DFT results

monoclinic iridium platinum nickel silicide (Ir2PtNiSi4) (space group Pm, #6) by SCAN (remark: doubtful: it includes the strain energy of another functional's geometry) → heat of formation -0.73 eV/atom
Ti4AlC2As (space group P-6m2) by MACE-MPA-0 (machine-learned potential) → heat of formation -0.83 eV/atom
monoclinic SiGe (space group Cm, #8) by PBEsol → heat of formation 0.01 eV/atom
TaPdGe (space group P-62m) by PBEsol (remark: doubtful: it includes the strain energy of another functional's geometry) → heat of formation -0.33 eV/atom
tetragonal CdSnGe2O4 (space group I4mm, #107) by r2SCAN+rVV10 (remark: doubtful: it includes the strain energy of another functional's geometry) → heat of formation -1.20 eV/atom
NbW3S8 (space group Imm2) by PBE+D3(BJ) → heat of formation -1.00 eV/atom
cubic yttrium titanium aluminum oxide (Y2TiAlO6) (space group Fm-3m, #225) by PBEsol (remark: doubtful: it includes the strain energy of another functional's geometry) → heat of formation -3.18 eV/atom
rhombohedral Ga2AsBi (space group R3m, #160) by r2SCAN+D3(BJ) (remark: doubtful: it includes the strain energy of another functional's geometry) → heat of formation -0.14 eV/atom